Ca3Zn2Ge4 (C2/m) / r²SCAN / interband ε2 averaged over 800–2500 nm: 11
PaCoAu (Cmcm, #63) / r²SCAN / interband ε2 averaged over 800–2500 nm: 34
Hf3Cu2Ge3 (Cmcm) / r²SCAN / interband ε2 averaged over 800–2500 nm: 29
Ti3Zn2Ga4 (C2/m) / r²SCAN / interband ε2 averaged over 800–2500 nm: 29
ScHf2Zr (Imm2) / r²SCAN / interband ε2 averaged over 800–2500 nm: 37
VCr3 (Cmcm, #63) / r²SCAN / interband ε2 averaged over 800–2500 nm: 13
BaNiZn2Ga (P4/mmm, #123) / r²SCAN / interband ε2 averaged over 800–2500 nm: 13
Ca3In3SnBi2 (P-62m, #189) / r2SCAN+rVV10 / interband ε2 averaged over 800–2500 nm: 35
RhCu8 (I4/mmm, #139) / r²SCAN / interband ε2 averaged over 800–2500 nm: 35
Zr5Rh2In4 (Pbam) / r²SCAN / interband ε2 averaged over 800–2500 nm: 40
Y3RuAl3Si2 (P-62m, #189) / r²SCAN / interband ε2 averaged over 800–2500 nm: 20
Ta2FeB2 (Cmmm, #65) / r²SCAN / interband ε2 averaged over 800–2500 nm: 44